When trigonal Ca2Y2Se5 in P-3m1 is calculated with r²SCAN+rVV10, the mass per unit volume is 4.43 g/cm3, the energy above the convex hull of competing phases is 45 meV atom⁻¹ and the cohesive energy (E_coh) is 5.17 eV/atom. When triclinic Al23B50 in P-1 is calculated with r2SCAN, the mass per unit volume is 3.09 g/cm3, the energy above the convex hull of competing phases is -21 meV atom⁻¹, the cohesive energy (E_coh) is 5.44 eV/atom and the DOS at EF is 0.09 per eV per atom. When monoclinic Co3AsO8 in C2/m is calculated with r²SCAN+U, the mass per unit volume is 5.10 g/cm3 and the energy above the convex hull of competing phases is 139 meV atom⁻¹. We ran r2SCAN on rhombohedral Fe2Co3NiCuTe in R-3m and found that its mass per unit volume is 7.95 g/cm3, its energy above the convex hull of competing phases is 50 meV atom⁻¹, its cohesive energy (E_coh) is 4.40 eV/atom and its DOS at EF is 0.52 per eV per atom.